{"compound": "amorphous 3:2:1 indium-gallium-zinc oxide", "system": "O atom (bonded to 4 In; 3.00 Å from the defect) at interstitial H (charge +1; as a hydroxyl; nearest metals In at 2.6 Å, In at 2.6 Å, Ga at 2.6 Å, Ga at 2.7 Å and In at 3.0 Å)", "method": "r2SCAN", "remark": "not checked against measurements; a learned potential made the glass; without the cell's charged background, about 0.2 eV higher per unit of positive charge; with the core hole its sign may differ", "initial-state O 1s binding-energy shift (relative to its element's mean in the defect-free film) [eV]": 0.18, "initial-state O 1s binding-energy shift (relative to the same atom without the defect) [eV]": 0.10}